DFT results

compound & symmetry & system & functional & calculated energy gap [eV] \\
\hline
Cu2In2Sb & C2/m & (100) surface, 4.3 Å film & DFT-LDA & 0.0 \\